With BEEF-vdW on rescaled rev-vdW-DF2 geometries, we obtain for a layer of atomic O on the Si/Ti-terminated Ti5Si3(0001) surface (4.2 O atoms/nm²) (remark: the same calculation in rev-vdW-DF2 missed its lab check on pure metals) a per-O average adsorption energy relative to gaseous H2O minus gaseous H2, negative if exothermic of -2.04 eV.
Calculations on an atomic O overlayer on the mixed Co–Si-terminated (100) facet of CoSi (O coverage of 5.1 atoms/nm²) with rev-vdW-DF2 (remark: this method missed its lab check on pure metals; the clean slab may be magnetic) yield a per-O average adsorption energy relative to gaseous H2O minus gaseous H2, negative if exothermic of -0.34 eV.
With RPBE on rescaled rev-vdW-DF2 geometries, we obtain for a layer of atomic O on the Mo/Si-terminated tetragonal MoSi2(110) surface (O coverage of 5.6 atoms/nm²) (remark: the same calculation in rev-vdW-DF2 missed its lab check on pure metals) a per-O average adsorption energy relative to gaseous H2O minus gaseous H2, negative if exothermic of -0.52 eV.